With r²SCAN+rVV10 with HSE06 band edges, we obtain for a gallium antisite on the aluminum site in monoclinic gallium aluminum telluride (GaAlTe<sub>3</sub>) (space group No. 9) (in the growth regime where the defect forms most readily) an E<sub>f</sub>(q = 0, E<sub>F</sub> = E<sub>VBM</sub>) of -0.01 eV, an E<sub>f</sub>(q = -1, E<sub>F</sub> = E<sub>VBM</sub>) of 2.05 eV and an E<sub>f</sub>(q = -2, E<sub>F</sub> = E<sub>VBM</sub>) of 3.29 eV.
With r²SCAN with HSE06 band edges, we obtain for a terbium-on-zinc substitution in tetragonal Zn<sub>2</sub>GeSiP<sub>4</sub> (space group No. 82) (2c position, (x, y, z) = (0, 0.5, 0.25), growth chemical potentials minimizing the defect's E<sub>form</sub>) an E<sub>f</sub>(q = +1, E<sub>F</sub> = E<sub>VBM</sub>) of 1.43 eV, an E<sub>f</sub>(q = 0, E<sub>F</sub> = E<sub>VBM</sub>) of 3.13 eV, an E<sub>f</sub>(q = -1, E<sub>F</sub> = E<sub>VBM</sub>) of 5.32 eV and an E<sub>f</sub>(q = -2, E<sub>F</sub> = E<sub>VBM</sub>) of 7.73 eV.
Calculations on an arsenic vacancy defect in chalcopyrite BeSiAs<sub>2</sub> (in the growth regime where the defect forms most readily) with r²SCAN with HSE06 band edges yield an E<sub>f</sub>(q = +1, E<sub>F</sub> = E<sub>VBM</sub>) of 2.15 eV, an E<sub>f</sub>(q = 0, E<sub>F</sub> = E<sub>VBM</sub>) of 2.79 eV and an E<sub>f</sub>(q = -1, E<sub>F</sub> = E<sub>VBM</sub>) of 4.09 eV.
Calculations on a native sulfur interstitial in 2H-SnS<sub>2</sub> (space group No. 164) (in the growth regime where the defect forms most readily) with r²SCAN+rVV10 with HSE06 band edges yield an E<sub>f</sub>(q = +4, E<sub>F</sub> = E<sub>VBM</sub>) of -1.27 eV, an E<sub>f</sub>(q = +3, E<sub>F</sub> = E<sub>VBM</sub>) of -0.96 eV, an E<sub>f</sub>(q = +2, E<sub>F</sub> = E<sub>VBM</sub>) of -0.50 eV, an E<sub>f</sub>(q = +1, E<sub>F</sub> = E<sub>VBM</sub>) of 0.43 eV and an E<sub>f</sub>(q = 0, E<sub>F</sub> = E<sub>VBM</sub>) of 1.38 eV.